First-principles data

| Compound | Symmetry | System | Method | Remark | Electron affinity [eV] | experiment |
|---|---|---|---|---|---|---|
| MoSSe | Cm, #8 | 2D slab, 2 ML | HSE06@PBE | doubtful | 3.48 | - |
| monoclinic hafnium oxide | - | (001) surface plane, slab thickness = 5.2 Å | PBEsol | doubtful: the cells may differ in a second way, such as a distortion that only some of them made, so their differences needn't come from the stated change | 2.80 | HfO2 (phase not stated): electron affinity = 2.7 eV |